Crystal	System	Theory	Remark	Result
dissociation of adsorbed H$_{2}$ into 2 adsorbed H atoms on Ru(10$\bar{1}$5) at an O precoverage of 11.8 nm⁻²	1.35 nm² cell	harmonic transition-state theory on RPBE//rev-vdW-DF2	the search may have missed a lower arrangement of the layer; no saddle, and the path may rise further	log10 of the backward rate constant in s⁻¹ (300 °C, per site at unit coverages) 13.0; log10 of the reaction probability per collision from the gas (300 °C, if the layer doesn't block it) -4.4
conversion of surface-bound CO to surface C and surface O on molybdenum (110) already carrying 7.1 CO per square nanometre	1.12 nm² cell	harmonic transition-state theory on r2SCAN+rVV10//rev-vdW-DF2	the same calculation in rev-vdW-DF2 missed its lab check on clean surfaces' barriers; the layer rearranges into a higher form than its reference, and a lower one may exist; the barrier may be too high, as the path starts above the reactants' lowest state	log10 of the backward rate constant in s⁻¹ (300 °C, per site at unit coverages) -15.0
MoO$_{2}$Br$_{2}$* + SiH$_{3}$* → MoO$_{2}$Br* + SiH$_{3}$Br* on tetragonal MoSi$_{2}$(112) (Si termination)	-	harmonic transition-state theory on rev-vdW-DF2	this method missed its lab check on barriers; the surface itself rearranges	log10 of the backward rate constant in s⁻¹ (300 °C, per site at unit coverages) 3.8
the reaction BH* → B* + H* on Rh(211)	-	harmonic transition-state theory on optB88-vdW//rev-vdW-DF2	the same calculation in rev-vdW-DF2 missed its lab check on barriers; no saddle was found on the path	log10 of the backward rate constant in s⁻¹ (300 °C, per site at unit coverages) 10.5
formation of CH$_{2}$* and NH* from CH$_{2}$NH* on (021)-oriented C49-TiSi$_{2}$ with silicon termination (axis convention a < c < b)	-	harmonic transition-state theory on rev-vdW-DF2	this method missed its lab check on barriers	log10 of the backward rate constant in s⁻¹ (300 °C, per site at unit coverages) -0.8; log10 of the reaction probability per collision from the gas (300 °C) 0.0